First-principles data

ThHBr [R-3m] by r2SCAN+rVV10 => IP of the freestanding monolayer 4.16 eV, ΔE_vac across an isolated layer 0.00 eV, calculated band gap increase from bulk to freestanding monolayer 0.00 eV, net magnetic moment per unit area of a freestanding monolayer 0 μB per nm², layer exfoliation energy 17.3 meV/Å²
1T-cobalt ditelluride by r2SCAN+rVV10 => IP of the freestanding monolayer 5.21 eV, ΔE_vac across an isolated layer 0.00 eV, calculated band gap increase from bulk to freestanding monolayer 0.00 eV, net magnetic moment per unit area of a freestanding monolayer 0 μB per nm², layer exfoliation energy 38.8 meV/Å²
trigonal Th2PtCl2 [P-3m1] by r2SCAN+rVV10 => IP of the freestanding monolayer 3.92 eV, ΔE_vac across an isolated layer 0.00 eV, calculated band gap increase from bulk to freestanding monolayer 0.00 eV, net magnetic moment per unit area of a freestanding monolayer 0 μB per nm², layer exfoliation energy 14.8 meV/Å²